Crystal, Symmetry, Theory, Result
BaMgPt2Al, I-4m2, TM, V/N 21.3 Å³ per atom
BaSeI, Immm, DFT (PBEsol), electron band mass 0.82 m_e